Computed values

r²SCAN gives θ-TaN (P-6m2) a shear modulus of 258.1 GPa and a Young's modulus of 625 GPa. Experiment gives TaN (ε, P-62m) a Young's modulus of 575.65 GPa (293 K).

r2SCAN+U predicts that rhombohedral Co3NiMgO8 (R-3m) has a shear modulus of 63 GPa and a Young's modulus of 159 GPa.

r²SCAN gives trigonal ReCN (P-3m1) a shear modulus of 235 GPa and a Young's modulus of 585 GPa.

r2SCAN+rVV10 gives BNO4 (P21) a shear modulus of 11 GPa and a Young's modulus of 26 GPa.